{"formula": "Bi2SnMg4Ba", "sg": "R-3m", "xc": "PBE0", "net magnetization [μ_B/atom]": 0.0}
{"formula": "In4S3", "sg": "Pnnm", "xc": "HSE", "net magnetization [μ_B/atom]": 0.0}
{"formula": "Hf2CaN3", "sg": "C2/m", "xc": "r²SCAN", "V/N [Å³/atom]": 12}
{"formula": "BaSeF", "sg": "C2/m", "xc": "r²SCAN", "formation energy per atom [eV atom⁻¹]": -2.8}
{"formula": "hafnium trihydride", "sg": "P6_3/mmc", "xc": "r²SCAN", "theoretical density [g/cc]": 10.44, "energy above the convex hull of competing phases [meV atom⁻¹]": 35, "cohesion energy [eV atom⁻¹]": 3.73, "density of states at the Fermi level [per eV per atom]": 0.29}
{"formula": "CaMg2N2", "sg": "P-3m1", "case": "temperature: 300", "xc": "r²SCAN", "LTC in the direction of easiest heat flow at 300 K from the phonon Boltzmann equation at the r2SCAN level [W m⁻¹ K⁻¹]": 16.72, "isotopically pure average lattice thermal conductivity at 300 K (r2SCAN, BTE) [W m⁻¹ K⁻¹]": 16.01, "four-phonon contribution to the total scattering rate of heat-carrying phonons at 300 K (BTE, r2SCAN) [%]": 6.3, "thermal-conductivity-weighted median phonon mean free path at 300 K from r2SCAN BTE calculations [nm]": 26.7, "κL along a at 300 K (BTE, r2SCAN) [W m⁻¹ K⁻¹]": 16.72, "b-axis κl at T = 300 K obtained by solving the BTE with the r²SCAN functional [W m⁻¹ K⁻¹]": 16.72}
{"formula": "perovskite lanthanum indate", "case": "wavelength: 193, thickness: 2000, diameter: 50, bias: 3, gap: HSE06, bands: semilocal", "xc": "HSE06, with r²SCAN's spin-orbit correction", "calculated band gap energy Eg of the photodiode material [eV]": 4.34}
{"formula": "Nb2SrSi4O14", "sg": "Pc", "xc": "r²SCAN", "G-modulus [GPa]": 52, "Young's modulus [GPa]": 131}
{"formula": "ThYO2N", "sg": "Ibca", "xc": "r²SCAN", "V/N [Å³/atom]": 17}
{"formula": "W2TaB(1 1 8) surface", "sg": "I4_1/amd", "xc": "r²SCAN", "E_surf [J/m2]": 3.7}
{"formula": "Y4BiO4Te", "sg": "P4/mmm", "case": "(102) surface", "xc": "r²SCAN", "E_surf [J/m2]": 0.8}
{"formula": "Al6Sb4Te3", "sg": "Imm2", "case": "temperature: 300", "xc": "r²SCAN+rVV10", "c-axis κ_lat at 300 K from first-principles Boltzmann transport (r²SCAN) [W m⁻¹ K⁻¹]": 2.19}